First-principles data

C20H20MnN2O8 (P-1) / r²SCAN+rVV10 shifted to the HSE06 gap / RI at 589 nm (vibration direction 31° from b) 1.62 / refractive index at 589 nm for light polarized at 12° to a 1.80 / RI at 589 nm (43° from the c axis) 1.91
TlAlW2O8 (P-3m1) / r²SCAN shifted to the HSE06 gap / ordinary index n_o at 589 nm (E ⊥ c) 1.89 / c-axis refractive index at 589 nm 1.93
Lu2Mo3O12 (C2/c, #15) / r²SCAN shifted to the HSE06 gap / n (E ∥ b, λ = 589 nm) 2.16 / RI at 589 nm (28° from the c axis) 2.24 / refractive index at 589 nm for light polarized at 47° to a 2.27
CeLa2Te6Tl3 (C2/m, #12) / r²SCAN+rVV10 shifted to the HSE06 gap / index of refraction at 589 nm for light polarized perpendicular to the ab-plane 2.93 / refractive index n_a at 589 nm 2.96 / n (E ∥ b, λ = 589 nm) 2.96